Computed values

Within TASK, a near-interface oxygen vacancy in the a-Al₂O₃/ZnO(11-20) stack (in ZnO, 5.5 Å from interface 1, bonded to 4 Zn atoms) (remark: one site in one model; shallow levels aren't counted) is found to have a stable defect charge at EF − EV = 0, with EV that of ZnO of 2 e and a stable charge state at the CBM of ZnO of 0.00 e.